Simulation summary

1. SnO2 (P42/mnm) with Mn on 4.17% of the Sn sites (1.1×10²¹ cm⁻³), periodic array of neutral dopants, at the undoped r2SCAN lattice, no spin-orbit coupling: HSE06 on r2SCAN geometries (remark: not checked against measurements) mean energy of the lowest Mn d minority-channel level in the conduction band above the VB edge 4.43 eV, lower band edge of the lowest minority-channel Mn d resonance in the conduction band with respect to the VBM 4.13 eV, E$_{top}$(lowest minority-spin Mn d, CB) − E$_{VBM}$ 4.75 eV, percent occupancy of the lowest minority-spin Mn d resonant level in the conduction band 0.0 %, localisation on the Mn atom of the lowest minority-spin Mn d band in the conduction band 81 %